Computed values

interstitial Si near the interface of HfO2/SiO2 on Si(001), 2.5 Å into the amorphous HfO2 from interface 2, the first interface of SiO2 with HfO2, bonded to 1 Hf + 3 O at charge +2, bonded to 1 Hf + 3 O at charge 0 | HSE06 (remark: one site in one model; one charge is only metastable; the glass itself may hold the carrier; includes a wider rearrangement of the stack; not converged with the cell's size; this method missed its lab check) | thermodynamic transition level ε(+2/0) relative to the Si valence band maximum 1.32 eV | (+2/0) charge transition level below the CBM of Si -0.19 eV | (+2/0) charge transition level above the VBM of amorphous SiO₂ 4.82 eV | conduction band minimum of amorphous SiO₂ minus the (+2/0) charge transition level 2.65 eV | (+2/0) charge transition level above the VBM of amorphous HfO₂ 4.51 eV | conduction band minimum of amorphous HfO₂ minus the (+2/0) charge transition level 1.04 eV
H interstitial near the Si₃N₄–Si(111) interface, amorphous Si₃N₄ layer, 0.6 Å away from interface 1, bonded to 1 nitrogen when the charge is +1 and to 1 silicon when it is -1 | HSE06 (remark: one site in one model; one charge is only metastable; its rebonding leaves an atom further out short of a bond; this method missed its lab check) | thermodynamic transition level ε(+1/0) relative to the Si valence band maximum 1.62 eV | (+1/0) charge transition level below the CBM of Si -0.49 eV | (+1/0) charge transition level above the VBM of amorphous Si₃N₄ 3.11 eV | conduction band minimum of amorphous Si₃N₄ minus the (+1/0) charge transition level 1.33 eV
a Si vacancy near the interface of Si4O5N2 on Si(001), 5.1 Å into the Si from interface 1, at a site bonded to 4 Si | TASK (remark: one site in one model; one charge is only metastable; the same calculation in HSE06 missed its lab check) | thermodynamic transition level ε(-1/-2) relative to the Si valence band maximum 1.11 eV
nitrogen vacancy near the interface of silicon (001) with Si₂N₂O, a-Si₂N₂O side, 4.3 Å from interface 1, site with 3 Si nearest neighbors | TASK (remark: one site in one model; the same calculation in HSE06 missed its lab check) | thermodynamic transition level ε(+1/0) relative to the Si valence band maximum 0.02 eV | thermodynamic transition level ε(0/-1) relative to the Si valence band maximum 0.90 eV